Simulation summary

Within DFT-PBEsol, TlPbI<sub>2</sub>Br (P4/mmm, no. 123) (at 6 GPa) is found to have a lattice constant a of 5.815 Å, a lattice constant c of 5.421 Å, a density of 6.752 g/cm³, a mean distance to the nearest neighbour of 3.042 Å, a shortest distance from I to its first shell of neighbours of 2.907 Å and a longest distance from I to its first shell of neighbours of 2.907 Å.

ZnVFeO<sub>4</sub> (Cmcm, no. 63) was studied in PBE+U, where its lattice constant a equals 5.820 Å, its lattice constant b equals 9.089 Å and its lattice constant c equals 6.351 Å.

Within DFT-PBEsol, yttrium tantalate (P-4m2, no. 115) (at 3 GPa) is found to have a lattice constant a of 3.542 Å, a lattice constant c of 5.295 Å, a density of 8.345 g/cm³, a mean distance to the nearest neighbour of 2.095 Å, a shortest distance from Ta to its first shell of neighbours of 2.022 Å and a longest distance from Ta to its first shell of neighbours of 2.255 Å. Experiment gives YTaO4 (phase not stated) at ambient pressure a density of 7.5 g/cm³ (Nb-activated phosphor).

CrZrO<sub>3</sub> (Pnma, no. 62) was studied in DFT-r2SCAN (remark: not the ground state), where its lattice constant a equals 5.331 Å, its lattice constant b equals 9.177 Å, its lattice constant c equals 4.880 Å, its density equals 5.321 g/cm³ and its mean distance to the nearest neighbour equals 2.012 Å.

GdCu<sub>2</sub>Al<sub>10</sub> (Cmcm, no. 63) was studied in PBE+U, where its lattice constant a equals 9.151 Å, its lattice constant b equals 10.25 Å and its lattice constant c equals 9.273 Å.

W<sub>3</sub>Ge<sub>2</sub>Si<sub>4</sub> (Fmm2, no. 42) (-1.6% biaxial strain in the (010) plane) was studied in DFT-r2SCAN, where its lattice constant a equals 4.524 Å, its lattice constant b equals 13.88 Å, its lattice constant c equals 7.799 Å, its density equals 10.98 g/cm³, its mean distance to the nearest neighbour equals 2.577 Å and its shortest distance from Si to its first shell of neighbours equals 2.554 Å.

Within DFT (LDA), IrCo<sub>4</sub>Ni<sub>2</sub> (Cm, no. 8) is found to have a lattice constant a of 8.180 Å, a lattice constant b of 2.507 Å, a lattice constant c of 7.307 Å, a density of 12.14 g/cm³, a mean distance to the nearest neighbour of 2.413 Å and a β of the conventional cell of 95.21 °.

Within DFT-PBEsol, Ba<sub>2</sub>BiTaO<sub>6</sub> (P4/mmm, no. 123) is found to have a lattice constant a of 4.267 Å, a lattice constant c of 8.579 Å, a density of 8.086 g/cm³ and a mean distance to the nearest neighbour of 2.245 Å.